DFT results

* Ti$_2$VSi$_2$ (titanium vanadium silicide) (P4/mbm), (100) facet, 9.6 Å film: r²SCAN total magnetic moment per atom 0.41 μB per atom